Simulation summary

1. Ba4SiGeO4Se4 in Pm: r2SCAN meta-GGA mean first-shell distance at the O site 1.704 Å
2. ordered LaCo4Al0.5Ga0.5 in Immm: r2SCAN meta-GGA electronic density of states near the Fermi level (within about 0.4 eV) 0.834 states/eV per atom, spin polarization near the Fermi level -33.62 %, largest normal-mode wavenumber at the simulation cell's Brillouin-zone center 294.2 cm-1, largest atomic spin magnetic moment 1.807 μB, ΔE_mix vs. Cmmm LaCo4Al and Cmmm LaCo4Ga -0.300 meV per atom
3. MgBeGeSiAs4 in I-4: r2SCAN meta-GGA reciprocal of the direction-averaged inverse hole effective mass 0.244 m_0
4. Ca2CuO3 (dicalcium cuprate) in Immm, +1% uniaxial strain along [001]: DFT (PBEsol) electronic density of states near the Fermi level (within about 0.2 eV) 0.119 states/eV per atom, strain energy per atom 0.787 meV per atom, uniaxial stress σ (positive in tension) 2.088 GPa